Simulation summary

Calculations on AsBaCo2Ge (I4mm) with DFT-r2SCAN yield a mean atomic volume of 19.9 Å3/atom.

Calculations on Ag2MgGaTe4 (I-4) with r²SCAN+rVV10 yield a NN Ga–Te separation of 2.62 Å, a NN Ag–Te separation of 2.74 Å and a NN Mg–Te separation of 2.78 Å.

Calculations on La2S4ScY (P2/m) with DFT-r2SCAN yield an elastic shear modulus of 46.3 GPa, a Young's modulus E of 119 GPa, a Poisson's ratio of 0.28, a crystal density of 5.02 g cm⁻³, a bulk modulus −V(∂P/∂V) of 91.1 GPa and a universal anisotropy of 2.2.

Calculations on K2TiTe2S (C2/c) with r²SCAN+rVV10 yield a tellurium 5p occupation number per atom of 4.8, a DOS-weighted average of E − E_VBM over occupied Te 5p states of -2.01 eV, a sulfur 3p occupation number per atom of 4.9 and a DOS-weighted average of E − E_VBM over occupied S 3p states of -2.55 eV.

With r²SCAN+rVV10 shifted to the HSE06 gap, we obtain for Cl6RuTl2 (I4/mmm) a RI at 589 nm (polarization ⊥ c) of 2.46 and a refractive index n_c at 589 nm of 2.69.

Calculations on Mg3Si2 (C2/c) with DFT-r2SCAN yield a bulk modulus B_0 of 54 GPa.

Calculations on Ta4FeSi3 (I4/mcm) with DFT-r2SCAN yield a DOS at E_F with SOC of 0.36 per eV per atom and a cohesion energy calculated with SO coupling of 6.63 eV/atom.

Calculations on GeNdRh (Pnma) with DFT-r2SCAN yield an elastic stiffness C44 of 65.6 GPa, an elastic stiffness C55 of 51.2 GPa and an elastic stiffness C66 of 53.5 GPa.